formula; space group; functional; remark; isotropic shear modulus μ (Hill approximation) [GPa]; VRH Young's modulus [GPa]; Poisson's ratio (Hill); polycrystalline longitudinal elastic wave velocity v_l [km s⁻¹]; polycrystalline shear wave velocity [km s⁻¹]; θ_D from elastic constants [K]
Fe2As2O7; C2/m; PET-OMat-S (machine-learned potential); doubtful: it relaxed to a cell whose proportions differ from the given one's by over 8%; 29.22; 80.23; 0.373; 5.724; 2.576; 369.7